compound	space group	system	functional	result
In₂Sn₂Te₅	C2/m	119Sn Mössbauer spectrum	r2SCAN+rVV10	isomer shift against CaSnO3 or SnO2 (Sn) 3.46 mm/s; quadrupole splitting (Sn) -0.20 mm/s; field gradient Vzz (Sn) 2.42 ×10²¹ V/m²; field gradient's asymmetry (Sn) 0.34
RuAuZn₂	P4/mmm	-	r2SCAN meta-GGA	mean Bader charge (Ru) -0.37 e; mean Bader charge (Au) -0.56 e; mean Bader charge (Zn) 0.47 e
MgHfTeO₆	P3̄1c	-	r2SCAN meta-GGA	electrons per atom (filled shells, Hf 5d) 1.6; band centre from the valence band top (filled shells, Hf 5d) -3.15 eV; electrons per atom (filled shells, Te 5s) 0.7; band centre from the valence band top (filled shells, Te 5s) -9.01 eV; electrons per atom (filled shells, Te 5p) 1.2; band centre from the valence band top (filled shells, Te 5p) -5.21 eV
Na₃AgBr₄	Pm3̄m	-	r2SCAN+rVV10	distance to the next valence band 0.00 eV